Within DD-PBE0 on HSE06 geometries, Se on O's site in monoclinic HfO2 in P21/c (charge +3, spin 1/2, on the O site with 3 Hf at a mean 2.08 Å, about C1 symmetry, nucleus: O with 4 Hf at 2.15 to 2.32 Å, 2.94 Å from the atom with the most spin) (remark: this charge is never the stable one) is found to have a ¹⁷O A_iso of -3.77 MHz, a ¹⁷O dipolar hyperfine coupling T (A∥ = a_iso + 2T) of -2.45 MHz, a ¹⁷O quadrupolar coupling constant CQ of -0.81 MHz and a net spin within the atom's Voronoi cell of 0.016 electrons.
Within DD-PBE0 on HSE06 geometries, nickel at the zirconium position (NiZr) in monoclinic zirconia (charge +1, spin 1/2, about C1 symmetry, nucleus: O with 1 Ni at 1.87 Å and 3 Zr at 2.19 to 2.32 Å, 3.8 Å from the atom with the most spin) (remark: a lower, rearranged state exists) is found to have a ¹⁷O A_iso of 5.51 MHz, a ¹⁷O dipolar hyperfine coupling T (A∥ = a_iso + 2T) of 2.49 MHz, a ¹⁷O quadrupolar coupling constant CQ of -7.45 MHz and a net spin within the atom's Voronoi cell of -0.015 electrons.